LAK ΔSCF on r2SCAN geometries run on melt-quenched amorphous InGaZnO4 (quench rate 270 K/ps), O atom (neighbours Ga at 1.85 Å (which has 4 O), Ga at 1.90 Å (4 O), Ga at 1.98 Å (5 O)), non-defective cell, melt-quench realization 6 (remark: not checked against measurements; a learned potential made the glass) finished: core-level O 1s binding-energy shift (relative to its element's mean in the defect-free film) = 0.33 eV